Simulation summary

[r2SCAN] Sc2CoIn8 (P4/mmm): DOS near E_F (about ±0.4 eV) = 0.421 states/eV per atom, Voigt–Reuss–Hill shear modulus = 32.10 GPa, modulus of elasticity (Hill average) = 84.04 GPa, elastic stiffness constant C11 = 127.7 GPa, elastic stiffness constant C12 = 44.32 GPa, elastic stiffness constant C13 = 48.02 GPa
[PBEsol] Mo2NbSi3C6 (P3m1, No. 156): DOS near E_F (about ±0.4 eV) = 0.413 states/eV per atom
[PBEsol] NiIrMo2Si2 (F-43m, No. 216): DOS near E_F (about ±0.4 eV) = 0.960 states/eV per atom
[PBEsol] RuHfTa6 (Fmmm, No. 69): DOS near E_F (about ±0.4 eV) = 1.002 states/eV per atom
[r2SCAN] Al6NiRh3Co2 (Pm, No. 6): DOS near E_F (about ±0.4 eV) = 0.419 states/eV per atom
[AM05] SrPd4O8 (R-3m) (remark: doubtful: the average over energy may be far from the value at the Fermi level itself, and can even change the other way): DOS near E_F (about ±0.4 eV) = 0.800 states/eV per atom
[OFR2] Ga3B5N5As3 (P3m1): DOS near E_F (about ±0.4 eV) = 0.278 states/eV per atom
[PBEsol] ZnAgCaSi2 (C2, No. 5): DOS near E_F (about ±0.4 eV) = 0.212 states/eV per atom, total energy with respect to the I-4m2-ordered phase = -0.517 meV per atom
[LDA] SnInAu2 (Pm, No. 6), Pm ordering, 0% unlike pairs: DOS near E_F (about ±0.4 eV) = 0.393 states/eV per atom
[PBEsol] Co2W5CrMo4 (C2/m, No. 12), constrained to the Mo4Mn5CrCo2 lattice: DOS near E_F (about ±0.4 eV) = 0.879 states/eV per atom, Voigt–Reuss–Hill shear modulus = 190.8 GPa, modulus of elasticity (Hill average) = 518.9 GPa, VRH Poisson's ratio = 0.359, longitudinal wave velocity of the polycrystalline aggregate = 7.140 km s⁻¹, aggregate shear-wave velocity V_S = 3.344 km s⁻¹
[r²SCAN+D4] ordered Mg0.5Cd0.5B2 (Pmma, No. 51): DOS near E_F (about ±0.4 eV) = 0.215 states/eV per atom
[MVS] TiVMn4 (P-3m1): DOS near E_F (about ±0.4 eV) = 1.330 states/eV per atom